Simulation summary

## gaseous Ti(NMe2)3(O2CH)⁺, doublet, cation of: tris(dimethylamido)(formato)titanium
ωB97X-D3(BJ) results
largest N–Ti–O bond angle: 147 deg
O–Ti–O angle: 63 deg